Calculations on Mg3ZnO2(NO3)(OH)3 (space group P21) with r²SCAN+rVV10 yield a modulus of rigidity (G) of 30 GPa and a Young modulus of 78 GPa. With r²SCAN, we obtain for hexagonal titanium indium boride (Ti₂InB₂) (space group P-6m2, no. 187) a modulus of rigidity (G) of 128 GPa and a Young modulus of 301 GPa.